surface reaction CH3CH(ads) + O(ads) → CH2CH(ads) + OH(ads) on Rh(100) by optB88-vdW//rev-vdW-DF2 (remark: not checked against measurements) => reaction energy E_rxn, non-interacting separate adsorbates -0.33 eV
the reaction HCOOH* → COOH* + H* on Ir(111) precovered with 7.8 Cl per nm², 1.03 nm² cell by rev-vdW-DF2 (remark: not checked against measurements; the layer rearranges into a higher form than its reference, and a lower one may exist; the search may have missed a lower arrangement of the layer) => reaction energy E_rxn, non-interacting separate adsorbates -0.28 eV
reaction AlH(Cp)* → AlH* + (Cp)* on Al-terminated NiAl(100) by r²SCAN+rVV10//rev-vdW-DF2 (remark: this method puts whole depositions too far uphill; an adsorbate's ring lies on the surface, and has nearly left its metal) => reaction energy E_rxn, non-interacting separate adsorbates -0.66 eV
chlorine-passivated Si(100)-2×1 surface with one chlorine atom on each dimer atom, etch step (*O)(*Si)(*SiCl)SiCl + Cl2(g) → (*O)(*SiCl)SiCl2 + *SiCl (Cl2 breaking the Si-Si back bond; O inserted in one of its back bonds), 1.18 nm² cell by HSE06-D3(BJ)//r²SCAN+rVV10 (remark: not checked against measurements) => E(product) − E(separated reactants) -2.39 eV
reaction Hf(CH3)(NH2)Cp2* + H* → Hf(NH2)Cp2* + CH4* on Hf/N-terminated HfN(100) by rev-vdW-DF2 (remark: this method puts whole depositions too far uphill) => reaction energy E_rxn, non-interacting separate adsorbates -0.10 eV
reaction Cu(acac)2* → Cu(CH3C(O)CHC(CH2)O)(acac)* + H* on Al/Cu-terminated θ-CuAl2(101), acac: acetylacetonate by optB88-vdW//rev-vdW-DF2 (remark: this method puts whole depositions too far uphill) => reaction energy E_rxn, non-interacting separate adsorbates 0.28 eV
CH3CH(CH3)NCHCNCH(CH3)CH3* → CH3CH(CH3)NCHCNC(CH3)CH3* + H* on Co/Si-terminated CoSi2(110) by r²SCAN+rVV10//rev-vdW-DF2 (remark: not checked against measurements) => reaction energy E_rxn, non-interacting separate adsorbates 0.28 eV
the reaction Al(CH3)Cl* → Al(CH3)* + Cl* on Al/Cu-terminated η2-CuAl(001) (axes b < c < a) by rev-vdW-DF2 (remark: this method puts whole depositions too far uphill) => reaction energy E_rxn, non-interacting separate adsorbates 0.11 eV